Computed values

KNaCuP2O7 in P21/c
functional: r2SCAN+U
Vzz(K): -1.28 ×10²¹ V/m²
EFG asymmetry parameter η at the K site: 0.61
absolute value of the nuclear quadrupole coupling constant of potassium: 1.86 MHz
highest K NQR frequency: 0.989 MHz
Vzz(Na): 0.57 ×10²¹ V/m²
EFG asymmetry parameter η at the Na site: 0.41

rhombohedral BaMg2Zn2Ge2 in R-3m, #166
functional: r2SCAN meta-GGA
Vzz(Ge): -4.52 ×10²¹ V/m²
EFG asymmetry parameter η at the Ge site: 0.00
absolute value of the nuclear quadrupole coupling constant of germanium: 21.4 MHz
highest Ge NQR frequency: 3.57 MHz

monoclinic Ag3FeF7 in Cm, #8
functional: r2SCAN+U
Vzz(Fe): 2.21 ×10²¹ V/m²
EFG asymmetry parameter η at the Fe site: 0.95

tetragonal DyRh2B2C in I4/mmm, #139
functional: r2SCAN meta-GGA
Vzz(C): -2.79 ×10²¹ V/m²
EFG asymmetry parameter η at the C site: 0.00

tetragonal Tl6SCl4 in P4/mnc, #128
functional: r2SCAN+rVV10
Vzz(S): 1.15 ×10²¹ V/m²
EFG asymmetry parameter η at the S site: 0.00
absolute value of the nuclear quadrupole coupling constant of sulfur: 1.93 MHz
highest S NQR frequency: 0.967 MHz
Vzz(Cl): -0.98 ×10²¹ V/m²
EFG asymmetry parameter η at the Cl site: 0.88

cubic Mo6AlSi in Pm-3, #200
functional: r2SCAN meta-GGA
Vzz(Mo): 7.94 ×10²¹ V/m²
EFG asymmetry parameter η at the Mo site: 0.46
absolute value of the nuclear quadrupole coupling constant of molybdenum: 4.22 MHz
highest Mo NQR frequency: 1.22 MHz
Vzz(Al): 0.00 ×10²¹ V/m²
Vzz(Si): 0.00 ×10²¹ V/m²

MgPt4P6 in C2/c
functional: r2SCAN meta-GGA
Vzz(Mg): -0.74 ×10²¹ V/m²
EFG asymmetry parameter η at the Mg site: 0.70
absolute value of the nuclear quadrupole coupling constant of magnesium: 3.56 MHz
highest Mg NQR frequency: 0.989 MHz

rhombohedral RhPd2AuIn4 in R-3m, #166
functional: r2SCAN meta-GGA
Vzz(Rh): 0.81 ×10²¹ V/m²
EFG asymmetry parameter η at the Rh site: 0.00
Vzz(Pd): 0.27 ×10²¹ V/m²
EFG asymmetry parameter η at the Pd site: 0.00
absolute value of the nuclear quadrupole coupling constant of palladium: 4.33 MHz
highest Pd NQR frequency: 1.30 MHz

monoclinic TeSe3O9 in Cc, #9
functional: r2SCAN meta-GGA
Vzz(Te): -22.0 ×10²¹ V/m²
EFG asymmetry parameter η at the Te site: 0.21

AgAlCl4 in I-4
functional: r2SCAN+rVV10
Vzz(Cl): 10.4 ×10²¹ V/m²
EFG asymmetry parameter η at the Cl site: 0.83
absolute value of the nuclear quadrupole coupling constant of chlorine: 20.6 MHz
highest Cl NQR frequency: 11.4 MHz

tetragonal Y4SnBi2 in I-42d, #122
functional: r2SCAN+rVV10
Vzz(Y): 1.36 ×10²¹ V/m²
EFG asymmetry parameter η at the Y site: 0.28
Vzz(Sn): 6.81 ×10²¹ V/m²
EFG asymmetry parameter η at the Sn site: 0.00
Vzz(Bi): 17.2 ×10²¹ V/m²
EFG asymmetry parameter η at the Bi site: 0.45

orthorhombic CaIrZn4 in Pmma, #51
functional: r2SCAN meta-GGA
Vzz(Ca): 1.81 ×10²¹ V/m²
EFG asymmetry parameter η at the Ca site: 0.84
absolute value of the nuclear quadrupole coupling constant of calcium: 1.79 MHz
highest Ca NQR frequency: 0.354 MHz

rhombohedral Ta2CSe2 in R-3m, #166
functional: r2SCAN+rVV10
Vzz(Ta): -7.63 ×10²¹ V/m²
EFG asymmetry parameter η at the Ta site: 0.00
absolute value of the nuclear quadrupole coupling constant of tantalum: 584 MHz
highest Ta NQR frequency: 125 MHz
Vzz(C): 0.06 ×10²¹ V/m²
EFG asymmetry parameter η at the C site: 0.01

tetragonal Zr2RuPtSb2 in I-42d, #122
functional: r2SCAN meta-GGA
Vzz(Zr): 1.36 ×10²¹ V/m²
EFG asymmetry parameter η at the Zr site: 0.99
absolute value of the nuclear quadrupole coupling constant of zirconium: 5.80 MHz
highest Zr NQR frequency: 1.54 MHz
Vzz(Ru): 0.55 ×10²¹ V/m²
EFG asymmetry parameter η at the Ru site: 0.00

orthorhombic NiPd14Sb in Amm2, #38
functional: r2SCAN meta-GGA
Vzz(Ni): -4.29 ×10²¹ V/m²
EFG asymmetry parameter η at the Ni site: 0.42
absolute value of the nuclear quadrupole coupling constant of nickel: 16.8 MHz
highest Ni NQR frequency: 8.64 MHz
Vzz(Sb): -4.88 ×10²¹ V/m²
EFG asymmetry parameter η at the Sb site: 0.26

rhombohedral In2HfI6 in R-3, #148
functional: r2SCAN+rVV10
Vzz(In): 0.70 ×10²¹ V/m²
EFG asymmetry parameter η at the In site: 0.00
absolute value of the nuclear quadrupole coupling constant of indium: 13.1 MHz
highest In NQR frequency: 2.19 MHz
Vzz(Hf): 1.44 ×10²¹ V/m²
EFG asymmetry parameter η at the Hf site: 0.00

monoclinic MgCd2UO6 in P2_1/c, #14
functional: r2SCAN meta-GGA
Vzz(U): 21.6 ×10²¹ V/m²
EFG asymmetry parameter η at the U site: 0.86

monoclinic Na3USn2S6 in C2/m, #12
functional: r2SCAN meta-GGA
Vzz(Sn): 0.30 ×10²¹ V/m²
EFG asymmetry parameter η at the Sn site: 0.62

triclinic C12H19CuN5O2S in P-1, #2
functional: r2SCAN+rVV10
Vzz(Cu): -4.70 ×10²¹ V/m²
EFG asymmetry parameter η at the Cu site: 0.25
absolute value of the nuclear quadrupole coupling constant of copper: 25.0 MHz
highest Cu NQR frequency: 12.6 MHz
Vzz(S): 20.8 ×10²¹ V/m²
EFG asymmetry parameter η at the S site: 0.41

BaAu3Ga in P4/nmm
functional: r2SCAN meta-GGA
Vzz(Ba): 1.14 ×10²¹ V/m²
EFG asymmetry parameter η at the Ba site: 0.00
absolute value of the nuclear quadrupole coupling constant of barium: 6.52 MHz
highest Ba NQR frequency: 3.26 MHz
Vzz(Ga): -2.42 ×10²¹ V/m²
EFG asymmetry parameter η at the Ga site: 0.00

cubic LiSrRhH6 in F-43m, #216
functional: r2SCAN meta-GGA
Vzz(Li): 0.00 ×10²¹ V/m²
Vzz(Sr): 0.00 ×10²¹ V/m²
Vzz(Rh): 0.00 ×10²¹ V/m²
Vzz(H): 1.00 ×10²¹ V/m²
EFG asymmetry parameter η at the H site: 0.29
absolute value of the nuclear quadrupole coupling constant of hydrogen: 0.069 MHz

orthorhombic GdNiGa4 in Cmcm, #63
functional: r2SCAN meta-GGA
Vzz(Gd): 8.60 ×10²¹ V/m²
EFG asymmetry parameter η at the Gd site: 0.10
absolute value of the nuclear quadrupole coupling constant of gadolinium: 264 MHz
highest Gd NQR frequency: 132 MHz
Vzz(Ni): -1.66 ×10²¹ V/m²
EFG asymmetry parameter η at the Ni site: 0.11

monoclinic K2LiVO4 in C2/m, #12
functional: r2SCAN meta-GGA
Vzz(Li): 0.165 ×10²¹ V/m²
EFG asymmetry parameter η at the Li site: 0.35
absolute value of the nuclear quadrupole coupling constant of lithium: 0.159 MHz
highest Li NQR frequency: 0.081 MHz
Vzz(V): -0.48 ×10²¹ V/m²
EFG asymmetry parameter η at the V site: 0.88

trigonal Ti7Ga2 in P-3m1, #164
functional: r2SCAN meta-GGA
Vzz(Ga): 3.00 ×10²¹ V/m²
EFG asymmetry parameter η at the Ga site: 0.00
absolute value of the nuclear quadrupole coupling constant of gallium: 12.4 MHz
highest Ga NQR frequency: 6.21 MHz

tetragonal Li2CuTaSe4 in P-42m, #111
functional: r2SCAN+rVV10
Vzz(Li): -0.05 ×10²¹ V/m²
EFG asymmetry parameter η at the Li site: 0.36
absolute value of the nuclear quadrupole coupling constant of lithium: 0.048 MHz
highest Li NQR frequency: 0.025 MHz
Vzz(Cu): -1.46 ×10²¹ V/m²
EFG asymmetry parameter η at the Cu site: 0.00

rhombohedral RaSrI4 in R-3m, #166
functional: r2SCAN+rVV10
Vzz(Ra): -0.92 ×10²¹ V/m²
EFG asymmetry parameter η at the Ra site: 0.00
Vzz(Sr): -0.64 ×10²¹ V/m²
EFG asymmetry parameter η at the Sr site: 0.00
absolute value of the nuclear quadrupole coupling constant of strontium: 4.69 MHz
highest Sr NQR frequency: 0.781 MHz

monoclinic GaCr5S8 in Cm, #8
functional: r2SCAN meta-GGA
Vzz(Ga): 1.00 ×10²¹ V/m²
EFG asymmetry parameter η at the Ga site: 0.38
absolute value of the nuclear quadrupole coupling constant of gallium: 4.15 MHz
highest Ga NQR frequency: 2.12 MHz

orthorhombic Y2Ru2Zn in Immm, #71
functional: r2SCAN meta-GGA
Vzz(Y): -6.47 ×10²¹ V/m²
EFG asymmetry parameter η at the Y site: 0.69
Vzz(Ru): 4.09 ×10²¹ V/m²
EFG asymmetry parameter η at the Ru site: 0.76
absolute value of the nuclear quadrupole coupling constant of ruthenium: 45.5 MHz
highest Ru NQR frequency: 12.5 MHz

CsNaMoO4·2H2O in P212121
functional: r2SCAN meta-GGA
Vzz(Cs): 4.55 ×10²¹ V/m²
EFG asymmetry parameter η at the Cs site: 0.25
absolute value of the nuclear quadrupole coupling constant of cesium: 0.378 MHz
highest Cs NQR frequency: 0.080 MHz
Vzz(Na): 0.60 ×10²¹ V/m²
EFG asymmetry parameter η at the Na site: 0.99

La6Bi3Sb2Se in C2/m
functional: r2SCAN+rVV10
Vzz(Sb): 1.16 ×10²¹ V/m²
EFG asymmetry parameter η at the Sb site: 0.72
absolute value of the nuclear quadrupole coupling constant of antimony: 15.2 MHz
highest Sb NQR frequency: 4.22 MHz
Vzz(Se): 1.92 ×10²¹ V/m²
EFG asymmetry parameter η at the Se site: 0.48

monoclinic Ca2CdSnBr8 in P2/m, #10
functional: r2SCAN+rVV10
Vzz(Sn): -2.20 ×10²¹ V/m²
EFG asymmetry parameter η at the Sn site: 0.47

monoclinic Sc6BiP2Se3 in C2/m, #12
functional: r2SCAN meta-GGA
Vzz(Bi): -5.83 ×10²¹ V/m²
EFG asymmetry parameter η at the Bi site: 0.31
absolute value of the nuclear quadrupole coupling constant of bismuth: 59.5 MHz
highest Bi NQR frequency: 9.84 MHz
Vzz(P): -0.54 ×10²¹ V/m²
EFG asymmetry parameter η at the P site: 0.32